{"formula": "Mn-Fe-Pt-Ni compound MnFe6PtNi2", "sg": "P4mm, No. 99", "case": "Co atom occupying a Fe lattice site (next to 4 Fe and 8 Ni), 16.7% Co-doped", "xc": "v2-sregTM", "density of states within about 0.4 eV of the Fermi energy [states/eV per atom]": 0.959, "near-EF spin polarization [%]": -52.98, "net spin magnetisation per cell [μ_B]": 20.56, "largest on-site spin moment [μ_B]": 3.274}
{"formula": "Nb3Al8", "sg": "C2/m", "xc": "r2SCAN", "density of states within about 0.4 eV of the Fermi energy [states/eV per atom]": 0.374}